Simulation summary

TlInB$_{2}$O$_{6}$ in R-3, no. 148 by MACE-MPA-0 (machine-learned potential) -> volume 11 Å³/atom
Si$_{2}$C$_{3}$ in Cm, no. 8 by DSH -> computed max. energy gap near E$_{F}$ 1.551 eV, computed highest occupied to lowest unoccupied eigenvalue gap 1.551 eV
CaAg2S2 in P-3m1, (11-20) surface, 10.3 Å film by DFT-PBEsol -> E$_{vac}$ − E$_{CBM}$ 3.8 eV
TaNb3N4O4 in C2 by OFR2 -> computed band gap E$_{g}$ 1.2 eV
Co2NiAl5 in R-3m, Cu substituting for Co, 25% Cu by DFT-PBEsol -> density of states within about 0.4 eV of the Fermi energy 0.762 states/eV per atom, degree of spin polarisation around E$_{F}$ -42.17 %, net μ$_{spin}$ per cell 4.745 μ_B, largest local magnetic moment (spin contribution) 1.308 μ_B
(100) Sr$_{2}$InSn surface in P2$_{1}$/m, no. 11, thickness t = 12.5 Å by r2SCAN+SOC -> density of states within about 0.2 eV of the Fermi energy 0.606 states/eV per atom
CrSi in P4/nmm, no. 129 by vdW-DF-cx -> density of states within about 0.4 eV of the Fermi energy 0.472 states/eV per atom
(110) B19 TiPt surface in Pmma, no. 51, thickness t = 5.9 Å by DFT-PBEsol -> electron work function 4.3 eV
(100) Pt$_{2}$Pd$_{2}$Ni$_{5}$ surface in C2/m, no. 12, thickness t = 20.8 Å by N12 -> net spin moment 0.5 μ_B/atom
La2Sc4Ge3O2 in I4/mmm, (101) surface, 8.4 Å film by hybrid DFT (HSE06) -> density of states within about 0.2 eV of the Fermi energy 0.363 states/eV per atom
ThPo2Br2 in C2/m, (110) surface, 11.8 Å film by DFT (r2SCAN) -> computed band gap E$_{g}$ 0.0 eV
MgPbBr$_{4}$ in P2/m, no. 10, point defect Sn$_{\mathrm{Pb}}$, 1 of 4 replaced by PET-OMat-S+D3(BJ) (machine-learned potential) -> substitution energy E$_{sub}$ 0.3 eV
SnGe$_{5}$ in P-3m1, no. 164, neutral point defect Va$_{\mathrm{Ge}}$ (site 5 of 5), Ge-rich limit, 36-atom supercell by DFT (r2SCAN) -> formation energy 2.7 eV
(11-20) PdNiF$_{2}$ surface in R-3m, no. 166, thickness t = 7.1 Å by BLYP (remark: doubtful: it includes the strain energy of another functional's geometry) -> surface energy per unit area 0.5 J/m2
SnGeSSe in P2$_{1}$/m, no. 11 by SCAN (remark: doubtful: it includes the strain energy of another functional's geometry) -> formation energy -0.3 eV atom⁻¹
Cs$_{2}$LiBi in Cmcm, no. 63, neutral point defect Va$_{\mathrm{Li}}$, 32 atoms per supercell by DFT (r2SCAN) -> mean radial displacement of the defect's first coordination shell (positive outward) 0.126 Å, greatest distance moved by any host atom 0.129 Å
(110) ScFeAl$_{2}$ surface in P4/mmm, no. 123, thickness t = 6.2 Å by DFT-PBEsol -> density of states within about 0.2 eV of the Fermi energy 1.235 states/eV per atom, largest local magnetic moment (spin contribution) 1.904 μ_B
monoclinic Ga$_{2}$S$_{3}$, point defect Bi$_{\mathrm{S}}$ (site 2 of 3), 1 of 18 replaced by DFT (r2SCAN) -> substitution energy E$_{sub}$ 2.3 eV
(100) Nb$_{6}$MoRu surface in I4/mmm, no. 139, thickness t = 4.5 Å by hybrid DFT (HSE06) -> electron work function 4.4 eV
Nb$_{2}$Mn$_{3}$Ge in R-3m, no. 166, neutral point defect Ge$_{\mathrm{Nb}}$, 24 atoms per supercell by DFT (r2SCAN) -> mean radial displacement of the defect's first coordination shell (positive outward) -0.004 Å, greatest distance moved by any host atom 0.180 Å
Zr2Ni2Sn in P42/mnm, (100) surface, 3.5 Å film by DFT-PBEsol -> electron work function 3.8 eV
Sc$_{4}$Pt$_{2}$PdCu in R-3m, no. 166, point defect Ga$_{\mathrm{Pt}}$, 1 of 8 replaced by DFT (r2SCAN) -> a-axis length 4.632 Å, unit-cell edge length c 22.72 Å, average of the 8 shortest interatomic distances from the doping site 2.873 Å, change in average atomic volume 0.357 %
Rh$_{5}$NiIn$_{6}$ in P2/m, no. 10, neutral point defect Va$_{\mathrm{In}}$ (next to 6 In, 1 Ni and 7 Rh), 24 atoms per supercell by DFT-PBEsol -> density of states within about 0.4 eV of the Fermi energy 0.409 states/eV per atom
(010) La$_{6}$SbBi$_{5}$ surface in C2/m, no. 12, thickness t = 13.9 Å by DFT (r2SCAN) -> density of states within about 0.2 eV of the Fermi energy 0.188 states/eV per atom